Formula  Space group  Case  Method  Remark  Result
monoclinic HfO2  P21/c  S on O's site, on the O site with 3 Hf neighbours at a mean 2.08 Å, net spin 1 μB at charge +3 and 0 μB at charge +2  HISS  it has rearranged away from the named sites; one charge is never the lowest (negative U); the host also self-traps holes; such values missed their lab check  optical ionization energy (vertical) for hole detrapping from charge +3 3.03 eV
baddeleyite (ZrO2)  -  Si_Zr center, overall spin moment 0 μB when the defect charge is 0, 1 μB when it is -1, metastable arrangement when it is 0  HSE06 hybrid DFT  such energies were too low in their lab check  vertical absorption energy for exciting an electron from the defect at charge -1 to the conduction band 2.78 eV